Computed values

According to HSE06 hybrid DFT, the As 3d5/2 core level of Ga8As7P (F-43m) has a binding energy from the valence band top of 40.04 eV.
At the r2SCAN meta-GGA level, the copper 2p core state in keutschite (AgCu2AsS4) (reference: copper, in space group 225) shows a binding energy from the valence band top of 932.33 eV, a binding energy shift of -0.37 eV, an initial state part of the shift of -1.04 eV and a screening part of the shift of 0.67 eV.
At the r2SCAN meta-GGA level, the Ba 3d core level of Ba2ZnO3 (C2/c) (reference: barium, in space group 229) shows a binding energy from the valence band top of 778.39 eV, a binding energy shift of -2.11 eV, an initial state part of the shift of -3.83 eV and a screening part of the shift of 1.71 eV.
At the r2SCAN meta-GGA level, the Ag 3d core level of Ag3Sn2Si3P6 (I-43m) (reference: silver, in space group 225) shows a binding energy from the valence band top of 368.87 eV, a binding energy shift of 0.57 eV, an initial state part of the shift of 0.35 eV and a screening part of the shift of 0.23 eV.
At the HSE06 hybrid DFT level, the selenium 3d5/2 core state in Co1 K6 Se4 (P63mc, hexagonal) shows a binding energy from the valence band top of 51.55 eV.
At the r2SCAN meta-GGA level, the tungsten 4f core state in O11 Ta2 W2 (R-3m, rhombohedral) (reference: tungsten, in space group 229) shows a binding energy from the valence band top of 32.44 eV, a binding energy shift of 1.04 eV, an initial state part of the shift of -0.90 eV and a screening part of the shift of 1.94 eV.
At the HSE06 hybrid DFT level, the oxygen 1s core state in Ge4 O9 Sr1 (P321, trigonal) shows a binding energy from the valence band top of 527.08 eV.
According to r2SCAN meta-GGA, the oxygen 1s core state in alpha-Mg2GeO4 (reference: IrO2, in space group 136) has a binding energy from the valence band top of 528.52 eV, a binding energy shift of -1.48 eV, an initial state part of the shift of -3.86 eV and a screening part of the shift of 2.39 eV.
At the HSE06 hybrid DFT level, the titanium 2p3/2 core state in perovskite CaTiO3 (Pnma, orthorhombic) shows a binding energy from the valence band top of 455.11 eV.
At the r2SCAN meta-GGA level, the molybdenum 3d core state in wolframite-type MgMoO4 (P2/c, monoclinic) (reference: molybdenum, in space group 229) shows a binding energy from the valence band top of 230.12 eV, a binding energy shift of 2.22 eV, an initial state part of the shift of 0.61 eV and a screening part of the shift of 1.61 eV.
According to r2SCAN meta-GGA, the Sc 2p core level of YSc3O6 (Ia-3) (reference: scandium, in space group 194) has a binding energy from the valence band top of 398.59 eV, a binding energy shift of 0.29 eV, an initial state part of the shift of -2.36 eV and a screening part of the shift of 2.66 eV.
At the HSE06 hybrid DFT level, the cadmium 3d5/2 core state in stannite Cu2CdGeTe4 shows a binding energy from the valence band top of 402.65 eV.
According to r2SCAN meta-GGA, the nitrogen 1s core state in H1 K1 N1 O2 P1 (R-3, rhombohedral) (reference: TiN, in space group 225) has a binding energy from the valence band top of 396.74 eV, a binding energy shift of -0.43 eV, an initial state part of the shift of -3.01 eV and a screening part of the shift of 2.57 eV.
According to HSE06 hybrid DFT, the Ta 4f7/2 core level of LaTaO4 (Cmc21) has a binding energy from the valence band top of 22.50 eV.
At the r2SCAN meta-GGA level, the phosphorus 2p core state in Ga1 In3 P4 (P-43m, cubic) (reference: CoP, in space group 62) shows a binding energy from the valence band top of 127.68 eV, a binding energy shift of -1.82 eV, an initial state part of the shift of -2.15 eV and a screening part of the shift of 0.33 eV.
According to HSE06 hybrid DFT, the magnesium 2p3/2 core state in Cu2 Mg1 O4 (I41/a, tetragonal) has a binding energy from the valence band top of 47.00 eV.
At the r2SCAN meta-GGA level, the antimony 3d core state in In1 S3 Sb1 (Pnma, orthorhombic) (reference: antimony, in space group 166) shows a binding energy from the valence band top of 528.55 eV, a binding energy shift of 0.35 eV, an initial state part of the shift of -0.50 eV and a screening part of the shift of 0.86 eV.
At the r2SCAN meta-GGA level, the In 3d core level of Ag2In2TeS3 (C2) (reference: indium, in space group 139) shows a binding energy from the valence band top of 444.33 eV, a binding energy shift of 0.43 eV, an initial state part of the shift of -0.36 eV and a screening part of the shift of 0.79 eV.
At the HSE06 hybrid DFT level, the silver 3d5/2 core state in Ag3 P1 Se4 (Pmn21, orthorhombic) shows a binding energy from the valence band top of 365.44 eV.
According to r2SCAN meta-GGA, the calcium 2p core state in Ca4 O6 Pd1 (R-3c, rhombohedral) (reference: calcium, in space group 225) has a binding energy from the valence band top of 344.21 eV, a binding energy shift of -1.99 eV, an initial state part of the shift of -4.31 eV and a screening part of the shift of 2.32 eV.
At the r2SCAN meta-GGA level, the sulfur 2p core state in Al1 P1 S4 (P-42c, tetragonal) (reference: 2H-TaS2, in space group 194) shows a binding energy from the valence band top of 161.40 eV, a binding energy shift of 0.59 eV, an initial state part of the shift of -0.57 eV and a screening part of the shift of 1.16 eV.
At the r2SCAN+U level, the bismuth 4f7/2 core state in Bi1 Fe1 O3 (R3m, rhombohedral) shows a binding energy from the valence band top of 157.14 eV.
At the HSE06 hybrid DFT level, the yttrium 3d5/2 core state in YAG (Y3Al5O12) shows a binding energy from the valence band top of 153.08 eV.
At the HSE06 hybrid DFT level, the oxygen 1s core state in Ni1 O1 (Fm-3m, cubic) shows a binding energy from the valence band top of 527.39 eV.